Computed values

Calculations on Ca2Cu2Zn (Immm) with DFT-HSE06 yield an energy of formation of -0.16 eV per atom.